Simulation summary

Formula	Symmetry	Case	Method	Remark	Result
short-circuited Rh/PbZr0.5Ti0.5O3/Rh heterostructure (tetragonal P4mm film, all layers (001)-oriented)	-	16 cation planes thick, ending in (Zr,Ti)O2 below and PbO above, ordered alloy, fcc Rh strained to fit the film, single domain, polarized away from the top interface	r²SCAN+rVV10	not checked against measurements; the electrode is strained by up to 6.0%; an interface reacted	normalized out-of-plane polarization P/P_bulk in the middle of the film 97 %
amorphous Ga-Zn oxide (Ga:Zn = 1:2)	-	O atom (bonded to 4 Zn; 3.19 Å from the defect) at an O vacancy (charge 0; the missing O was bonded to 1 Ga and 2 Zn; nearest metals Zn at 1.3 Å, Ga at 1.6 Å, Zn at 2.2 Å, Zn at 3.4 Å and Ga at 3.4 Å)	r2SCAN	not checked against measurements; a learned potential made the glass; with the core hole its sign may differ	initial-state chemical shift of the O 1s binding energy from its mean in the defect-free film 0.70 eV; initial-state O 1s core-level shift (CLS) from the same atom's binding energy in the pristine structure 0.35 eV
amorphous In-Ga oxide (In:Ga = 2:1)	-	O atom (neighbours In at 2.03 Å (which has 4 O), In at 2.04 Å (4 O), In at 2.12 Å (6 O); 1.82 Å from the defect) at an O vacancy (charge +2; the missing O was bonded to 3 In and 1 Ga; nearest metals In at 2.3 Å, Ga at 2.4 Å, In at 2.5 Å, In at 3.2 Å and Ga at 3.5 Å)	LAK with a full core hole on r²SCAN geometries	such values missed their lab check; a learned potential made the glass	ΔE_onset (O K-edge XAS, relative to the same atom without the defect) 0.27 eV; ΔE_centroid (O K-edge XAS, relative to the same atom without the defect) -0.14 eV
In-Ga-O in the amorphous phase (In:Ga at. ratio 1:2)	-	Ga atom (bonded to 4 O and 1 H; to 4 O without the defect; 1.89 Å from the defect) at an O vacancy holding one H (charge +1; as H on metal; the missing O was bonded to 3 Ga; nearest metals Ga at 1.9 Å, Ga at 1.9 Å, Ga at 2.6 Å, In at 3.2 Å and Ga at 3.3 Å)	LAK on r²SCAN geometries	such values missed their lab check; a learned potential made the glass	gallium-71 quadrupolar coupling C_Q 30.1 MHz
Sn-substituted GaAs (F-43m, As-site dopant fraction 6.25%, dopant concentration 1.4×10²¹ cm⁻³)	-	neutral impurities periodically arranged on sites of -43m symmetry, cell dimensions from r2SCAN for the undoped crystal	r2SCAN	not checked against measurements	mean nearest-neighbour distance of tin 2.554 Å; Sn off-centering distance 0.00 Å; mean bond distance between the atom to be replaced and its first neighbours in the perfect host crystal 2.454 Å
WN	Pm-3m	Ir_{W} defect, chemical potentials bounded by the elemental phases or spontaneous vacancy formation, competing compounds not considered	RPBE on r²SCAN geometries	not checked against measurements	solution energy of Ir under W-rich conditions, relative to bulk Ir 2.13 eV; solution energy of Ir under N-rich conditions, relative to bulk Ir 1.65 eV
β-Ga2O3	C2/m	N_{O}-V_{Ga} pair, Ga site with 4 O neighbours at a mean 1.84 Å and O site with 3 Ga neighbours at a mean 1.87 Å, magnetic moment 0 μ_B at q = +2 and 1 μ_B at q = +1	HSE06	one charge is never the lowest (negative U); the same atoms are lower as another defect; it has rearranged away from the named sites; such barriers missed their lab check, and real ones can be far lower	classical electron trapping barrier from configuration-coordinate potential energy curves, defect charge +2 before capture 0.00 eV; Marcus activation energy for electron capture by the defect in charge state +2 0.00 eV
zinc-blende InP	F-43m	N on P's site next to interstitial H, charge 0, spin 1/2, about C3v symmetry, nucleus: In with 1 H at 2.32 Å and 3 P at 2.55 Å, with the most spin	r²SCAN on HSE06 geometries	the isotropic part lacks core polarization; in a test radical the isotropic part was over 25% off the all-electron value	isotropic hyperfine coupling constant a_iso for ¹¹⁵In 2120 MHz; anisotropic ¹¹⁵In hyperfine interaction constant b (A∥ = a + 2b) 135 MHz
CCCHCHO* → CCCHCO* + H* on Ir(100)	-	-	rev-vdW-DF2	this method missed its lab check	reaction barrier measured from the adsorbed reactant 0.59 eV
the reaction Co(iPr-dad)2* → Co(iPr-dad)* + iPr-dad* on Si-terminated CoSi2(111) precovered with 2.0 N(CH3)2 per nm²	-	1.49 nm² cell, iPr-dad: 1,4-diisopropyl-1,4-diazabutadiene	harmonic transition-state theory on RPBE//rev-vdW-DF2	the barrier may be too high, as the path starts above the reactants' lowest state; DFT didn't follow the whole path; may be too fast, as any rise to the separated fragments isn't counted	decadic logarithm of the reactive sticking coefficient at 300 °C in the absence of blocking by the layer -51.8
cleavage of the Ta–O bond by HF in water for the TaO(OH)2-OTaO(OH)2 cluster model of Ta2O5	-	1 M etchant, 3 more waters treated explicitly, bond from the metal to the incoming group forms first	ωB97M-V/C-PCM//B3LYP-D4	this method missed its lab check; includes the metal's uptake of water; the metal may hold too few waters; forms with a further bridge, which can be much lower, were left out	Gibbs energy change ΔG for forming the prereaction complex from the separated reactants at 25 °C -115.0 kJ mol⁻¹; ΔG_TS1 relative to the sum of the isolated reactants (Ta–F bond making, T = 25 °C) -89.0 kJ mol⁻¹; Gibbs free energy of the second transition state (H transfer) relative to the separated reactants at 25 °C -107.5 kJ mol⁻¹; relative Gibbs energy of TS3 (Ta-O scission and H transfer, 25 °C, separated reactants = 0) -107.6 kJ mol⁻¹
one tin atom adsorbed on the bare (001) face of β-phase Mo2N	-	-	transition-state theory on rev-vdW-DF2	the same calculation in r2SCAN+rVV10 missed its lab check on barriers	surface-diffusion hop rate per path, lowest-barrier direction, 25 °C 5.1e-05 s⁻¹; surface-diffusion hop rate per path, lowest-barrier direction, 100 °C 0.12 s⁻¹; surface-diffusion hop rate per path, lowest-barrier direction, 250 °C 850 s⁻¹; surface-diffusion hop rate per path, lowest-barrier direction, 400 °C 120000 s⁻¹
hydroxylated α-cristobalite SiO2(101) (single silanols, 4.9 OH/nm²)	-	reaction Ga-O-H* + ZnEt2 → Ga-O-ZnEt* + C2H6 (next cycle's ligand exchange; following O-H* + GaMe3 → O-GaMe2* + CH4 and then O-GaMe2* + H2O → O-GaMe(OH)* + CH4 and then O-GaMe(OH)* + H2O → O-Ga(OH)2* + CH4; the grafted Ga is bonded to one O and one OH of the surface), in-plane supercell area of 1.63 nm²	HSE06-D3(BJ)//r²SCAN+rVV10	the starting surface has a lower form	calculated thin-slab E_g including surface states prior to reaction 7.13 eV; slab HOMO energy vs. vacuum before reaction -8.66 eV; E_LUMO − E_vac of the slab before reaction -1.53 eV; calculated band gap of the thin slab at the transition state (surface states included) 4.89 eV; calculated thin-slab band gap including surface states after the reaction and removal of any gaseous product 5.49 eV; position of the slab's highest filled level on the vacuum scale following the reaction and release of any volatile product -7.02 eV
hydroxylated rutile SnO2(110), with 4.7 terminal OH and 4.7 bridging OH per nm²	-	ordered monolayer of the aminosilane C16H37NSi (O-H* + R-SiMe2(NMe2) → O-SiMe2R* + HNMe2, R = dodecyl), coverage 2.33 molecules nm⁻², 1 per surface cell	rev-vdW-DF2	this kind of calculation missed its lab check; sensitive to the slab's thickness; such changes were mostly too negative	change in work function after coating, taken as the vacuum-level step with band bending neglected -0.16 eV
hydroxylated (001) surface of anatase TiO2 with 4.7 terminal OH groups per nm²	-	N atom (bonded to 2 C and Si) of intact adsorbed SiMe2(NMe2)2, surface coverage 0.78 nm⁻²	HSE06 ΔSCF on r²SCAN+rVV10 geometries	its lab check passed, but had no case like this; the real surface's full reconstruction is left out; at best metastable, as a reacted form is lower	N 1s core-level binding energy (CLBE, from the surface's pre-adsorption vacuum level, aligned to one measured peak) 403.94 eV
hydroxylated m-HfO2(-111) with terminal and bridging OH coverages of 2.3 and 2.3 nm⁻²	-	Br atom (bonded to Br; accepting an H bond from O) of intact adsorbed Br2, surface coverage 0.76 nm⁻²	PBEsol ΔSCF on r²SCAN+rVV10 geometries	not checked against measurements	chemical shift ΔE_b of the bromine 3d5/2 binding energy relative to bromine bonded to bromine in Br2 vapour -2.99 eV
amorphous In-Ga-Zn oxide (In:Ga:Zn = 1:4:1)	-	Zn atom (bonded to 5 O; 3.24 Å from the defect) at interstitial H (charge -1; as a hydroxyl; nearest metals Ga at 2.4 Å, Zn at 2.5 Å, Ga at 2.8 Å, In at 2.8 Å and Zn at 3.0 Å)	r2SCAN	such values missed their lab check; a learned potential made the glass; metals trap two of the electrons, and in HSE06 such forms are almost never as stable as charge +1	⁶⁷Zn quadrupole coupling constant (C_Q) 27.8 MHz; asymmetry parameter η of the electric field gradient tensor 0.27
In-Zn-O in the amorphous phase (In:Zn at. ratio 2:1)	-	O atom (bonded to 3 In; 2.71 Å from the defect) at interstitial H (charge -1; as H on metal; nearest metals In at 1.9 Å, In at 2.0 Å, Zn at 2.9 Å, In at 3.1 Å and In at 3.1 Å)	LAK on r²SCAN geometries	such values missed their lab check; a learned potential made the glass; usually not the lowest form at this charge	¹⁷O NMR quadrupolar coupling parameter C_Q 3.33 MHz
adlayer of dmbd on Al/Ru-terminated RuAl(110)	-	1.01 nm² cell, dmbd: 2,3-dimethylbutadiene	RPBE//rev-vdW-DF2	not checked against measurements; a forced packing, past saturation	average binding energy per adsorbate at 3.9 per nm², with negative meaning bound 1.10 eV
Cd-doped InSb (F-43m, 9.0×10²⁰ cm⁻³, 6.25% of In sites substituted)	-	neutral dopants in a periodic supercell, lattice constants fixed at the undoped r2SCAN+rVV10 values, without SOC	TASK on r²SCAN geometries	the same calculation in HSE06 missed its lab check	calculated bandgap shift of the undoped host with the same number of holes and a uniform compensating background 0.007 eV; increase in the absorption threshold energy on adding the same number of holes to the undoped host in jellium 0.629 eV; optical effective mass m*_opt of the dopant-free host with as many holes and a uniform neutralizing background 0.390 m0; bare plasma energy of the undoped host with the same number of holes in jellium 1.79 eV
wurtzite GaN	-	Ca_{Ga}-Mn_{Ga} pair, ground-state configuration in each charge state	HSE06	not checked against measurements	formation enthalpy change ΔH_f of the defect (q = +1, E_F = E_VBM) at -1.5% hydrostatic volumetric strain 171 meV; formation enthalpy change ΔH_f of the defect (q = +1, E_F = E_VBM) at +1.5% hydrostatic volumetric strain -170 meV; change in defect formation energy at -2% biaxial strain in the (001) plane for charge state +1, with the Fermi level at the VBM 431 meV; change in defect formation energy at +2% biaxial strain in the (001) plane for charge state +1, with the Fermi level at the VBM -357 meV; change in defect formation energy at -1% strain under uniaxial stress along [100] for charge state +1, most favorable orientation, Fermi level at the VBM 100 meV; change in defect formation energy at +1% strain under uniaxial stress along [100] for charge state +1, most favorable orientation, Fermi level at the VBM -52 meV
2H-MoSe2	P63/mmc	Gd on Mo's site, with the pure elements as reservoirs	rev-vdW-DF2 with HSE06 band edges	the guest's 4f shell is frozen; not checked against measurements	defect formation energy E^f for a mid-gap Fermi level 0.13 eV; ground-state defect charge for E_F − E_V = E_g/2 -2 e
zinc-blende GaSb	F-43m	Si_{Sb}-Te_{Sb} pair, charge 0, Cs symmetry, local vibrational mode: the highest of 3	RPBE at r²SCAN's lattice	-	harmonic vibrational frequency (64-site supercell, single k-point) 362 cm⁻¹
Rh	Fm-3m	freestanding 1.21 nm thick membrane with (110) surface orientation, made, 9 atomic planes, ordered array of 9.8 N adatoms per nm² on the upper surface, at 300 K, current flow in the [1-10] direction	RPBE on rescaled r²SCAN geometries	not checked against measurements; functionals differ widely on its moments	ballistic electrical conductance per unit width with a rigid -0.2 eV shift of the Fermi level 24.5 G₀/nm; ballistic electrical conductance per unit width with a rigid -0.1 eV shift of the Fermi level 24.5 G₀/nm; ballistic electrical conductance per unit width with a rigid +0.1 eV shift of the Fermi level 21.9 G₀/nm; ballistic electrical conductance per unit width with a rigid +0.2 eV shift of the Fermi level 22.5 G₀/nm
pristine AlN (10-10) facet	-	O atom (bonded to C, and to Al of the surface; O-C 1.33 Å, O-surface Al 1.77 Å; one of 2 alike) of intact adsorbed Mo(CO)6, surface coverage 1.08 nm⁻²	r²SCAN ΔSCF on r²SCAN+rVV10 geometries	not checked against measurements; a bond of the surface opens	shift in O 1s binding energy from O bonded to C in gaseous hexacarbonylmolybdenum -3.80 eV; initial-state part of the O 1s shift (relative to O bonded to C in gaseous hexacarbonylmolybdenum) -2.72 eV; final-state (screening) part of the O 1s shift (relative to O bonded to C in gaseous hexacarbonylmolybdenum) -1.08 eV
Pca2₁ Hf0.5Zr0.5O2 with 3.12% Sr on cation sites, compensated by vacancies on 1.56% of O sites	-	ε = +1% (biaxial), (111) film, Zr16Hf15SrO63 SQS supercell, uniform P reversal, oxygen moving across the cation planes via a Pbcm structure	LDA	the same calculation in r2SCAN+rVV10 missed its lab check; real films switch at far lower fields	forward intrinsic coercive field (maximum-slope estimate from the switching path) 20.0 MV/cm; E_c,int from the path's maximum slope, backward direction 17.7 MV/cm
the reaction cyclo[CCCHCHCH]* → CHCHCHCC* on Al/Cu-terminated η2-CuAl(001) (axes b < c < a)	-	-	r²SCAN+rVV10//rev-vdW-DF2	the same calculation in rev-vdW-DF2 missed its lab check	reaction barrier measured from the adsorbed reactant 1.86 eV
bare cubic TaN(100), distorted	-	surface Ta atom (bonded to H and 5 N; 0.7 Å below the adsorbate-free surface's top heavy atom) beside intact adsorbed SiHMe3, coverage 0.65 per nm²	r²SCAN on r²SCAN+rVV10 geometries	the thin slab distorts; the surface is metastable, as it has a lower form; at best metastable, as a reacted form is lower	ground-state partial charge on Ta from Bader analysis 1.81 e; Ta Bader charge (core-hole state, incl. hole charge) 1.31 e
the reaction Ni(CH2CHCH2)2* → Ni(CH2CHCH2)(CH2CHCH)* + H* on Al/Ni-terminated NiAl(110) precovered with 6.4 CH3 per nm²	-	0.94 nm² cell	r²SCAN+rVV10//rev-vdW-DF2	the same calculation in rev-vdW-DF2 missed its lab check on clean surfaces' barriers; the barrier may be far too high, as the path may not begin at the reactant's lowest pose	reaction barrier measured from the adsorbed reactant 1.13 eV; transition-state level on the energy profile, with the gas-phase reactant as zero 0.53 eV
the aqueous cleavage of the Si-O bond of Si(SiH3)3-OH (a cluster model of silicon) by OH⁻	-	3 further explicit waters, etchant at 1 mol/L, associative path	r²SCAN-D4/SMD//B3LYP-D4	this method missed its lab check	effective activation Gibbs energy at 25 °C (maximum rise above the lowest preceding minimum, reactants included) 57.2 kJ mol⁻¹; log10 of the per-bond transition state theory rate in s⁻¹ at 25 °C in 1 M etchant 2.8
interstitial hydrogen in amorphous indium hafnium oxide (In:Hf = 5:1)	-	average of O sites with first-shell composition In2Hf1	r2SCAN	a learned potential made the glass; not checked against measurements	energy relative to the mean O site, charge state +1 -0.21 eV
BPSG oxide with atomic ratios B/Si = 3/14 and P/Si = 2/14 (simulation cell Si28B6P4O75)	-	reaction P=O + HCl → P(Cl)-OH of one molecule with one P=O bond, one typical site, bond length 1.45 Å, first shell of attacked P: O at 1.45, 1.57, 1.57, 1.58 Å, first shell of double-bonded O: 1 P	rev-vdW-DF2 on r²SCAN+rVV10 geometries	the same calculation in r2SCAN+rVV10 missed its lab check on reaction energies; the glass is a bond-switching model	E(product) − E(empty glass) − E(free molecule) 0.78 eV